Simulation summary

Formula	Space group	Functional	Lowest optical phonon at the zone centre (negative if imaginary) [cm⁻¹]
Ga1 Ni1 Sr1 Zn1	R3m, rhombohedral	DFT-HSE06	70.23